gas-phase reaction WCl5(SH) → WCl5 + SH; a collision-limit estimate on r2SCAN-D4//PBE0-D3(BJ) (remark: not checked against measurements; spin-orbit coupling is treated only roughly); upper bound on log10(k∞/s⁻¹) at 200 °C: 0.0; upper bound on log10(k∞/s⁻¹) at 300 °C: 3.1; upper bound on log10(k∞/s⁻¹) at 400 °C: 5.2
gas-phase reaction VCl3(SMe) → VCl3 + SMe; a collision-limit estimate on ωB97M(2)//PBE0-D3(BJ) (remark: not checked against measurements); upper bound on log10(k∞/s⁻¹) at 200 °C: -9.2; upper bound on log10(k∞/s⁻¹) at 300 °C: -4.4; upper bound on log10(k∞/s⁻¹) at 400 °C: -1.0
the gas-phase reaction TiMe(OMe)3 → Ti(OMe)3 + Me; a collision-limit estimate on r2SCAN-D4//PBE0-D3(BJ) (remark: not checked against measurements); upper bound on log10(k∞/s⁻¹) at 200 °C: -6.5; upper bound on log10(k∞/s⁻¹) at 300 °C: -1.9; upper bound on log10(k∞/s⁻¹) at 400 °C: 1.3
gas-phase reaction AsEtCl2 → AsCl2 + Et; a collision-limit estimate on PBE0-D3(BJ) (remark: not checked against measurements); upper bound on log10(k∞/s⁻¹) at 200 °C: -7.4; upper bound on log10(k∞/s⁻¹) at 300 °C: -2.6; upper bound on log10(k∞/s⁻¹) at 400 °C: 0.7
gas-phase reaction Pd(iPrCp)2 → Pd(iPrCp) + iPrCp; a collision-limit estimate on ωB97M-V//PBE0-D3(BJ) (remark: not checked against measurements; a ground state's spin is unsure); upper bound on log10(k∞/s⁻¹) at 200 °C: -5.3; upper bound on log10(k∞/s⁻¹) at 300 °C: -0.7; upper bound on log10(k∞/s⁻¹) at 400 °C: 2.6
gas-phase reaction [Zn(NEtMe)2]2 → 2 Zn(NEtMe)2; a collision-limit estimate on r2SCAN-D4//PBE0-D3(BJ) (remark: not checked against measurements); upper bound on log10(k∞/s⁻¹) at 200 °C: 3.7; upper bound on log10(k∞/s⁻¹) at 300 °C: 6.7; upper bound on log10(k∞/s⁻¹) at 400 °C: 8.7
gas-phase reaction Zr(CF3)(NMe2)3 → Zr(NMe2)3 + CF3; a collision-limit estimate on CCSD(T)//PBE0-D3(BJ) (remark: not checked against measurements); upper bound on log10(k∞/s⁻¹) at 200 °C: -18.2; upper bound on log10(k∞/s⁻¹) at 300 °C: -11.7; upper bound on log10(k∞/s⁻¹) at 400 °C: -7.1
gas-phase reaction IrCp(CO)(PMe3) → IrCp(PMe3) + CO; a collision-limit estimate on CCSD(T)//PBE0-D3(BJ) (remark: not checked against measurements); upper bound on log10(k∞/s⁻¹) at 200 °C: -14.7; upper bound on log10(k∞/s⁻¹) at 300 °C: -8.9; upper bound on log10(k∞/s⁻¹) at 400 °C: -4.8
gas-phase reaction GaBr3(C2H4) → GaBr3 + C2H4; a collision-limit estimate on PBE0-D3(BJ) (remark: not checked against measurements; a ligand is only loosely held); upper bound on log10(k∞/s⁻¹) at 200 °C: 12.5
gas-phase reaction NbEt5 → NbEt4 + Et; a collision-limit estimate on CCSD(T)//PBE0-D3(BJ) (remark: not checked against measurements); upper bound on log10(k∞/s⁻¹) at 200 °C: 0.7; upper bound on log10(k∞/s⁻¹) at 300 °C: 4.3; upper bound on log10(k∞/s⁻¹) at 400 °C: 6.8
the gas-phase reaction AlCl2(hmds) → AlCl2 + hmds, hmds: bis(trimethylsilyl)amido; a collision-limit estimate on ωB97M(2)//PBE0-D3(BJ) (remark: not checked against measurements); upper bound on log10(k∞/s⁻¹) at 200 °C: -31.9; upper bound on log10(k∞/s⁻¹) at 300 °C: -22.7; upper bound on log10(k∞/s⁻¹) at 400 °C: -16.3
gas-phase reaction Fe(EtCp)2 → Fe(EtCp) + EtCp; a collision-limit estimate on PBE0-D3(BJ) (remark: not checked against measurements; a ground state's spin is unsure); upper bound on log10(k∞/s⁻¹) at 200 °C: -19.4; upper bound on log10(k∞/s⁻¹) at 300 °C: -12.1; upper bound on log10(k∞/s⁻¹) at 400 °C: -6.9
gas-phase reaction WCl2(OiPr)4 → WCl2(OiPr)3 + OiPr; a collision-limit estimate on ωB97M-V//PBE0-D3(BJ) (remark: not checked against measurements); upper bound on log10(k∞/s⁻¹) at 200 °C: -13.3; upper bound on log10(k∞/s⁻¹) at 300 °C: -7.3; upper bound on log10(k∞/s⁻¹) at 400 °C: -3.2
gas-phase reaction SbCl3(SMe2) → SbCl3 + Me2S; a collision-limit estimate on CCSD(T)//PBE0-D3(BJ) (remark: not checked against measurements; at the collision or kT/h limit); upper bound on log10(k∞/s⁻¹) at 200 °C: 13.0
gas-phase reaction LaCl2(NMe2) → LaCl2 + NMe2; a collision-limit estimate on CCSD(T)//PBE0-D3(BJ) (remark: not checked against measurements); upper bound on log10(k∞/s⁻¹) at 200 °C: -21.6; upper bound on log10(k∞/s⁻¹) at 300 °C: -14.5; upper bound on log10(k∞/s⁻¹) at 400 °C: -9.5
gas-phase reaction WMe5 → WMe4 + Me; a collision-limit estimate on ωB97M(2)//PBE0-D3(BJ) (remark: not checked against measurements); upper bound on log10(k∞/s⁻¹) at 200 °C: -2.3; upper bound on log10(k∞/s⁻¹) at 300 °C: 1.2; upper bound on log10(k∞/s⁻¹) at 400 °C: 3.7
the gas-phase reaction TiCp(NEt2)3 → TiCp(NEt2)2 + NEt2; a collision-limit estimate on PBE0-D3(BJ) (remark: not checked against measurements); upper bound on log10(k∞/s⁻¹) at 200 °C: -5.1; upper bound on log10(k∞/s⁻¹) at 300 °C: -0.5; upper bound on log10(k∞/s⁻¹) at 400 °C: 2.7
gas-phase reaction InCl2(OtBu) → InCl2 + OtBu; a collision-limit estimate on ωB97M-V//PBE0-D3(BJ) (remark: not checked against measurements); upper bound on log10(k∞/s⁻¹) at 200 °C: -13.0; upper bound on log10(k∞/s⁻¹) at 300 °C: -7.3; upper bound on log10(k∞/s⁻¹) at 400 °C: -3.2
gas-phase reaction MoCl5(OtBu) → MoCl5 + OtBu; a collision-limit estimate on r2SCAN-D4//PBE0-D3(BJ) (remark: not checked against measurements); upper bound on log10(k∞/s⁻¹) at 200 °C: -4.6; upper bound on log10(k∞/s⁻¹) at 300 °C: -0.4; upper bound on log10(k∞/s⁻¹) at 400 °C: 2.6
gas-phase reaction GeCl3(SMe) → GeCl3 + SMe; a collision-limit estimate on ωB97M-V//PBE0-D3(BJ) (remark: not checked against measurements); upper bound on log10(k∞/s⁻¹) at 200 °C: -13.5; upper bound on log10(k∞/s⁻¹) at 300 °C: -7.9; upper bound on log10(k∞/s⁻¹) at 400 °C: -4.0
gas-phase reaction Bi(SMe)3 → Bi(SMe)2 + SMe; a collision-limit estimate on CCSD(T)//PBE0-D3(BJ) (remark: not checked against measurements); upper bound on log10(k∞/s⁻¹) at 200 °C: -4.5; upper bound on log10(k∞/s⁻¹) at 300 °C: -0.4; upper bound on log10(k∞/s⁻¹) at 400 °C: 2.5
gas-phase reaction HfCp2Cl2 → HfCp2Cl + Cl; a collision-limit estimate on ωB97M(2)//PBE0-D3(BJ) (remark: not checked against measurements); upper bound on log10(k∞/s⁻¹) at 200 °C: -32.8; upper bound on log10(k∞/s⁻¹) at 300 °C: -24.2; upper bound on log10(k∞/s⁻¹) at 400 °C: -18.1
gas-phase reaction Sc(iBu)Cl2 → ScCl2 + iBu; a collision-limit estimate on ωB97M-V//PBE0-D3(BJ) (remark: not checked against measurements); upper bound on log10(k∞/s⁻¹) at 200 °C: -11.6; upper bound on log10(k∞/s⁻¹) at 300 °C: -6.1; upper bound on log10(k∞/s⁻¹) at 400 °C: -2.3
the gas-phase reaction Ir(hfac)(C2H4)2 → Ir(hfac)(C2H4) + C2H4, hfac: hexafluoroacetylacetonato; a collision-limit estimate on PBE0-D3(BJ) (remark: not checked against measurements); upper bound on log10(k∞/s⁻¹) at 200 °C: -6.7; upper bound on log10(k∞/s⁻¹) at 300 °C: -2.1; upper bound on log10(k∞/s⁻¹) at 400 °C: 1.0